Computed values

- hexagonal ScMoC2 (P63/mmc): PET-OMat-S (machine-learned potential) C44 133.8 GPa, Voigt-Reuss-Hill Poisson ratio ν_VRH 0.236, polycrystalline longitudinal sound velocity 8.137 km s⁻¹, S-wave velocity of the polycrystalline material 4.785 km s⁻¹, Debye temperature (elastic) 707.6 K
- orthorhombic Cu3SiTe (Pmmm): optB88-vdW N(E) within ~0.2 eV of EF 0.491 states/eV per atom
- CoNi2Si6 (Immm), +3% biaxial strain in the (001) plane: GFN1-xTB (tight binding) average volume per atom 15 Å³/atom
- L10 NiCu: DFT (PBE) E_f 0.1 eV per atom
- ScGe2SbS5, two-dimensional crystal, biaxially strained in plane by -1%: HSE06 hybrid DFT (remark: doubtful) CBM depth below vacuum 5.3 eV
- Ir3NiSi8 (Pmmm): DFT (PBEsol) N(E) within ~0.4 eV of EF 0.277 states/eV per atom
- cubic strontium (Im-3m): PET-MAD-S 1.6 (machine-learned potential) Voigt–Reuss–Hill shear modulus 4.42 GPa, Hill-averaged Young's modulus 12.09 GPa, C11 15.91 GPa, C12 14.91 GPa, C44 12.43 GPa, Voigt-Reuss-Hill Poisson ratio ν_VRH 0.368 [expt.: Sr (Fm-3m): shear modulus = 6.03 GPa; Sr (fcc, Fm-3m): Young's modulus = 16 GPa; Sr (α (A1), Fm-3m): Poisson's ratio = 0.28 (298 K)]
- tetragonal IrCuAl4 (P4/mmm): DFT (PBEsol) average volume per atom 17 Å³/atom
- rhombohedral Ag3AsSe3 (R3c), +2.25% (0001) biaxial strain, out-of-plane dimension fixed: PBE0 calculated lowest direct band-gap energy E_dir 2.384 eV
- hexagonal FeTaP2I2 (P-6m2): DFT-LDA N(E) within ~0.2 eV of EF 0.642 states/eV per atom, spin polarization near EF -20.18 %, maximum spin magnetic moment on a single atom 1.049 Bohr magnetons
- Ge3Si3Sb8 (Pm): DFT (PBEsol) density 4.742 g cm⁻³, mean nearest-neighbour distance 2.652 Å, unit-cell parameter a 10.86 Å, lattice constant b 4.368 Å, c-axis lattice parameter 10.87 Å, conventional unit-cell parameter β 120.0 °
- trigonal ordered Ge0.25Si0.75O2 (P312): SCAN (remark: doubtful) hole effective mass mh* harmonically averaged over directions 2.133 m0